Crystal & Symmetry & System & Theory & Remark & E$_{f}$ [eV] \\
\hline
TiO$_{2}$ & #20 & neutral vacancy on the Ti sublattice, O-rich limit, 36-atom supercell & PBEsol & doubtful: it includes the strain energy of another functional's geometry & 5.9 \\
Hf$_{3}$ZrO$_{8}$ & #10 & neutral interstitial Li atom, 24-atom cell, chemical potentials of the pure elements & PBE & doubtful: it includes the strain energy of another functional's geometry & 0.3 \\
YSc$_{2}$InN$_{4}$ & #119 & neutral vacancy on the Y sublattice, 32-atom cell, chemical potentials of the pure elements & PW91 & doubtful: it includes the strain energy of another functional's geometry & 8.8 \\
MgS & #186 & neutral interstitial Mg, S-rich limit, 64-atom supercell & r²SCAN+D3(BJ)-ATM & doubtful: it includes the strain energy of another functional's geometry & 7.1 \\
M'-YTaO$_{4}$ & #13 & neutral vacancy on the O sublattice (4-fold site), 24-atom cell, chemical potentials of the pure elements & PBEsol & - & 6.1 \\
Nb$_{2}$SSe$_{3}$ & #156 & neutral vacancy on the Se sublattice (site 1 of 3), 24-atom cell, chemical potentials of the pure elements & MACE-MPA-0 (machine-learned potential) & doubtful: it includes the strain energy of another functional's geometry & 2.7 \\
WMoSe$_{4}$ & #187 & neutral antisite Mo on the W sublattice, in-plane strain: +3% biaxial, plane: (0001), cell size: 24 atoms, μ$_{i}$ = μ$_{i}$(pure element) & PBE & doubtful: it includes the strain energy of another functional's geometry & -0.4 \\
MoWO$_{6}$ & #99 & neutral vacancy on the Mo sublattice, 32-atom cell, chemical potentials of the pure elements & PBEsol & - & 15.6 \\
Sb$_{4}$SeTe$_{5}$ & #1 & neutral antisite Se on the Sb sublattice (site 1 of 4), 30-atom cell, chemical potentials of the pure elements & PBE & - & 1.2 \\
LiGe$_{2}$N$_{3}$ & #36 & neutral vacancy on the Ge sublattice, 36-atom cell, chemical potentials of the pure elements & r2SCAN & - & 8.8 \\
InGaPAs & #25 & neutral antisite As on the P sublattice, 32-atom cell, chemical potentials of the pure elements & r2SCAN & - & 0.0 \\
GeSSe & - & neutral antisite S on the Se sublattice in a sheet, 36-atom cell, chemical potentials of the pure elements & MACE-MPA-0 (machine-learned potential) & - & -0.2 \\
Al2CTe & R3m & neutral Te interstitial, 28-atom cell, from the pure elements & MACE-MPA-0+D3(BJ) (machine-learned potential) & - & 1.8 \\
BiSbTe3 & R3m & neutral Te vacancy (next to 3 Bi and 3 Sb), 35-atom cell, from the pure elements & PBE+D3(BJ) & doubtful & 1.8 \\
LaYNb2O8 & C2 & neutral Nb interstitial, 24-atom cell, from the pure elements & SevenNet-l3i5 (machine-learned potential) & - & 3.2 \\
L12 LaPd$_{3}$ & - & neutral vacancy on the La sublattice, Pd-rich limit, 32-atom supercell & PET-OMat-S (machine-learned potential) & - & 1.7 \\
Ti$_{2}$PtNiSi$_{2}$ & #31 & neutral vacancy on the Si sublattice (next to 3 Ni, 1 Pt and 5 Ti), 24-atom cell, chemical potentials of the pure elements & r2SCAN & - & 3.8 \\
Ga2TeS & P-6m2 & neutral Te-on-S antisite, under +1.5% of biaxial strain in the (0001) plane (on the ordered crystal's own axes), 32-atom cell, from the pure elements & PBE+D3(BJ) & - & 0.6 \\
Al$_{7}$GaP$_{4}$As$_{4}$ & #25 & neutral vacancy on the P sublattice (next to 3 Al and 1 Ga), 32-atom cell, chemical potentials of the pure elements & LDA & doubtful: it includes the strain energy of another functional's geometry & 4.3 \\
MgCd3Zn4O8 & Cm & neutral Zn vacancy (site 1 of 3), 32-atom cell, from the pure elements & PET-OMat-S+D3(BJ) (machine-learned potential) & - & 5.6 \\
NbWAl6 & Cmmm & neutral Al-on-Nb antisite, 32-atom cell, from the pure elements & LAK & doubtful: it includes the strain energy of another functional's geometry & 2.7 \\
TaSiC$_{2}$ & #156 & neutral interstitial Si, 36-atom cell, chemical potentials of the pure elements & PET-MAD-S 1.6 (machine-learned potential) & - & 2.2 \\
GeSiC$_{2}$ & #160 & neutral vacancy on the Ge sublattice, 28-atom cell, chemical potentials of the pure elements & PBEsol & doubtful: it includes the strain energy of another functional's geometry & 4.4 \\
ZrSnS$_{2}$Se$_{2}$ & #156 & neutral antisite Se on the S sublattice (next to 3 Zr), 24-atom cell, chemical potentials of the pure elements & r²SCAN+rVV10 & doubtful: it includes the strain energy of another functional's geometry & 0.5 \\